Computed values

Crystal & Space group & Case & Functional & Largest lasting moment of a d shell in the paramagnet [μB] & Largest instantaneous moment of a d shell [μB] & Mass enhancement of the quasiparticles \\
\hline
Co2PtGa3 & P4/mmm & - & PBEsol+DMFT & 0.107 & 1.361 & 1.286 \\
Cr2Ir2CoNi & P-1 & superlattice, 2/2 stacking & PBEsol+DMFT & 0.299 & 2.068 & 1.347 \\